Calculated properties

At the PBEsol ΔSCF on r2SCAN+rVV10 geometries level, a surface Ga atom (bonded to 3 O, and to N of the adsorbate; 0.2 Å below the adsorbate-free surface's top heavy atom; one of 2 alike) beside the adsorbed product of the step Hf(NMe2)4 → Hf(NMe2)3* + NMe2* on bare β-Ga2O3(010) (coverage 0.73 per nm²) (remark: its lab check passed, but had no case like this; the surface is metastable, as it has a lower form; the product may have lower forms) shows a binding energy offset of the gallium 2p3/2 photoemission peak from the substrate's own peak of 0.08 eV.